Crystal & Symmetry & Case & Functional & H − H(P3121) [meV/atom] \\
\hline
BPO$_{4}$ & No. 154 & at 15 GPa & PET-OMat-S+D3(BJ) (machine-learned potential) & -0.03 \\
AlSbO$_{4}$ & No. 4 & at 1.5 GPa & GGA-PBE & 45.76 \\